Simulation summary

crystal	space group	case	functional	remark	result
6-cation-layer rutile (P42/mnm) TiO2(101) slab in vacuum	-	1:1 replacement of oxygen by NH, 2 per side in a 50 Å² (2×1) cell	r2SCAN+rVV10	not checked against measurements	longitudinal surface stress along the 9.17 Å edge of the surface cell (negative if compressive) -3.38 N/m; diagonal component of the surface stress tensor perpendicular to the 9.17 Å lattice vector (tension taken as positive) 0.42 N/m; absolute value of the shear surface stress τ_xy with x parallel to the 9.17 Å lattice vector 0.19 N/m
non-crystalline InGaZnO4	-	O atom (neighbours Zn at 1.93 Å (which has 4 O), Zn at 1.99 Å (4 O), Zn at 2.17 Å (4 O), In at 2.21 Å (4 O); 2.41 Å from the defect) at an O vacancy holding two H (charge +1; as two H on metals; the missing O was bonded to 2 In, 1 Ga and 1 Zn; nearest metals In at 2.1 Å, Zn at 2.2 Å, Ga at 2.3 Å, In at 2.7 Å and Zn at 3.1 Å)	LAK on r2SCAN geometries	a learned potential made the glass; the structure isn't a minimum in HSE06; this form is never the stable one in HSE06	s-orbital spin population in the atom's PAW sphere 0.006 electrons; p-orbital spin population in the atom's PAW sphere 0.133 electrons
the reaction acac* + N2H4* → Hacac* + NH2NH* on Ir(211)	-	Hacac: acetylacetone (enol), acac: acetylacetonate	harmonic transition-state theory on optB88-vdW//rev-vdW-DF2	the same calculation in rev-vdW-DF2 missed its lab check on barriers	log10 of the forward rate constant in s⁻¹ at 200 °C, per site at unit coverages 4.1; log10 of the forward rate constant in s⁻¹ at 300 °C, per site at unit coverages 5.8; log10 of the forward rate constant in s⁻¹ at 400 °C, per site at unit coverages 7.0; lg(k_rev/s⁻¹) at 300 °C, site-normalised, unit coverages 7.6
non-crystalline In–Ga–Zn oxide with [In]:[Ga]:[Zn] = 5:1:3	-	Zn atom (neighbours O at 1.83, 1.84 and 2.04 Å; nearest metal In at 2.90 Å; 2.4 Å from the defect) at an O vacancy (charge +2; the missing O was bonded to 1 Ga and 2 Zn; nearest metals Zn at 2.4 Å, Zn at 2.5 Å, Ga at 2.7 Å, In at 2.9 Å and Ga at 3.4 Å)	r2SCAN ΔSCF	not checked against measurements; a learned potential made the glass; without the cell's charged background, about 0.2 eV higher per unit of positive charge	zinc 2p core-level binding energy minus its mean value in the film without defects 0.88 eV
HfZrO4 (HZO)	Pc, #7	Be interstitial defect, ordered alloy, lowest-energy configuration along the migration path	DFT-r2SCAN	a rival form or path lies close; not checked against measurements	charge-state +2 relaxation volume, Fermi level pinned to the valence band edge 4.3 Å^3; relaxation volume for q = +2, E_F at the CBM 8.4 Å^3
Hf(NEtMe)4 adsorbed on α-cristobalite SiO2(101) with 2.4 OSiMe3 and 2.4 OH per nm²	-	non-dissociative adsorption, θ = 0.61 nm⁻²	ωB97M-V//r2SCAN+rVV10	not checked against measurements; one of several forms of this termination	adsorption energy (negative if bound) -0.86 eV
4H-silicon carbide	-	complex of a N-for-C substitution and a Si vacancy, 4H polytype, charge 0, spin 3/2, on the hexagonal site of C and the quasi-cubic site of Si, about Cs symmetry, nucleus: Si with 4 C at 1.84 to 1.89 Å, 1.84 Å from the atom with the most spin, mean of 2 alike	DD-PBE0 on HSE06 geometries	a state with opposed spins is lower; not HSE06's ground state; the isotropic part lacks core polarization	Si-29 contact hyperfine constant 10.6 MHz; axial spin-dipolar term b of the ²⁹Si A-tensor (A∥ = a_iso + 2b) 0.10 MHz
an intermediate of the gas-phase ligand exchange Cu(Me-amd) + AlCl3 → CuCl + Al(Me-amd)Cl2	-	singlet, with both the old and the new bonds; Me-amd: N,N'-dimethylacetamidinate	r2SCAN-D4//ωB97X-D3(BJ)	not checked against measurements	H_rel (298 K, separated reactants as zero) -309.5 kJ mol⁻¹
gas-phase reaction Nb2(CH3O)10 → 2 Nb(CH3O)5	-	-	r2SCAN-D4//PBE0-D3(BJ)	not checked against measurements	Δ_dissH(298 K) 134.6 kJ mol⁻¹
amorphous In-Zn oxide (In:Zn = 5:1)	-	In atom (bonded to 5 O; 3.28 Å from the defect) at an O vacancy holding two H (charge 0; as two H on metals; the missing O was bonded to 3 In; nearest metals In at 2.0 Å, In at 2.1 Å, In at 2.3 Å, In at 2.8 Å and In at 3.3 Å)	DFT-r2SCAN	not checked against measurements; a learned potential made the glass; with the core hole its sign may differ	In 1s binding energy shift without final-state effects, relative to the In average in the defect-free film 0.03 eV; initial-state In 1s core-level shift (CLS) from the same atom's binding energy in the pristine structure -0.02 eV
non-crystalline Ga2O3	-	Ga atom (neighbours O at 1.85, 1.86, 1.87 and 1.96 Å; nearest metal Ga at 3.03 Å; 2.27 Å from the defect) at an O vacancy (charge +1; the missing O was bonded to 3 Ga; nearest metals Ga at 1.7 Å, Ga at 2.3 Å, Ga at 3.1 Å, Ga at 3.3 Å and Ga at 3.6 Å)	LAK on r2SCAN geometries	a learned potential made the glass; this form is never the stable one in HSE06	s-orbital spin population in the atom's PAW sphere -0.002 electrons; p-orbital spin population in the atom's PAW sphere 0.000 electrons; d-projected spin population within the atomic PAW sphere 0.006 electrons
interstitial H near the a-Al2O3/a-SiO2 interface	-	3.5 Å inside a-SiO2 from interface 2, coordinated by 1 O (q = +1) or 2 Al (q = -1)	TASK	one site in one model; not converged with the cell's size; its depth differs with its charge; the same calculation in HSE06 missed its lab check	trap energy E_T − E_V for the +1/-1 transition, with respect to the a-Al2O3 valence band 2.85 eV